DFT results

## dissociative attachment process e + ZrF4(C2H4) → F⁻ + ZrF3(C2H4) in the gas phase
ωB97M-V//ωB97X-D3(BJ) results
remark: not checked against measurements
reaction threshold energy from thermochemistry at 0 K: 2.69 eV

## dissociative electron capture by AsH2(NH2) in the gas phase giving AsH2 + NH2⁻
ωB97M-V//ωB97X-D3(BJ) results
remark: not checked against measurements
reaction threshold energy from thermochemistry at 0 K: 2.02 eV

## gas-phase ion-pair formation e⁻ + SiCl3(OiPr) → SiCl3⁻ + OiPr⁺ (rearranged) + e⁻
r²SCAN-D4//ωB97X-D3(BJ) results
remark: not checked against measurements
reaction threshold energy from thermochemistry at 0 K: 7.76 eV

## gas-phase dissociative ionization e⁻ + SiMe2(NEtMe) → SiMe2⁺ + NEtMe + 2 e⁻
B2GP-PLYP-D3(BJ)//ωB97X-D3(BJ) results
remark: not checked against measurements
reaction threshold energy from thermochemistry at 0 K: 10.57 eV

## dissociative attachment process e + PdOF → O⁻ + PdF in the gas phase
r²SCAN-D4//ωB97X-D3(BJ) results
remark: not checked against measurements
reaction threshold energy from thermochemistry at 0 K: 2.06 eV

## the gas-phase dissociative electron attachment e⁻ + TaCl3(OtBu) → TaCl3 + OtBu⁻
r²SCAN-D4//ωB97X-D3(BJ) results
remark: not checked against measurements; a ground state's spin is unsure
reaction threshold energy from thermochemistry at 0 K: 2.93 eV

## Mn(CO)2⁻ + CO⁺ ion-pair channel of gas-phase Mn(CO)3 under electron impact
CCSD(T)//ωB97X-D3(BJ) results
remark: not checked against measurements; spin-contaminated; a ground state's spin is unsure
reaction threshold energy from thermochemistry at 0 K: 14.34 eV

## gas-phase ion-pair dissociation e⁻ + CoBr(CO) → Co(CO)⁺ + Br⁻ + e⁻
r²SCAN-D4//ωB97X-D3(BJ) results
remark: not checked against measurements
reaction threshold energy from thermochemistry at 0 K: 8.08 eV

## gas-phase dissociative ionization e⁻ + HfF4(NHMe2) → HfF3(NHMe2) + F⁺ + 2 e⁻
B2GP-PLYP-D3(BJ)//ωB97X-D3(BJ) results
remark: not checked against measurements
reaction threshold energy from thermochemistry at 0 K: 24.42 eV

## dissociative attachment process e + TaH2F → F⁻ + TaH2 in the gas phase
r²SCAN-D4//ωB97X-D3(BJ) results
remark: not checked against measurements; a ground state's spin is unsure
reaction threshold energy from thermochemistry at 0 K: 3.60 eV

## gas-phase dissociative electron attachment e⁻ + Nb(vinyl)F4 → NbF4⁻ + C2H3
r²SCAN-D4//ωB97X-D3(BJ) results
remark: not checked against measurements
reaction threshold energy from thermochemistry at 0 K: 1.39 eV

## the gas-phase ion-pair formation e⁻ + InMe(OiPr) → InMe⁻ + OiPr⁺ (rearranged) + e⁻
ωB97M-V//ωB97X-D3(BJ) results
remark: not checked against measurements
reaction threshold energy from thermochemistry at 0 K: 7.35 eV

## the gas-phase dissociative ionization e⁻ + BCpCl2 → BCpCl + Cl⁺ + 2 e⁻
B2GP-PLYP-D3(BJ)//ωB97X-D3(BJ) results
remark: not checked against measurements
reaction threshold energy from thermochemistry at 0 K: 17.92 eV

## gas-phase dissociative electron attachment e⁻ + SiCl(OMe) → Si(OMe) + Cl⁻
PBE0-D3(BJ)//ωB97X-D3(BJ) results
remark: not checked against measurements
reaction threshold energy from thermochemistry at 0 K: 1.08 eV

## gas-phase dissociative electron attachment e⁻ + Mo(NtBu)(NH2) → Mo(NtBu)⁻ + NH2
PBE0-D3(BJ)//ωB97X-D3(BJ) results
remark: not checked against measurements
reaction threshold energy from thermochemistry at 0 K: 3.33 eV

## gas-phase dissociative ionization e⁻ + FeCpEt(CO) → FeEt(CO)⁺ (rearranged) + Cp + 2 e⁻
ωB97M-V//ωB97X-D3(BJ) results
remark: not checked against measurements; a ground state's spin is unsure; spin-contaminated
reaction threshold energy from thermochemistry at 0 K: 10.10 eV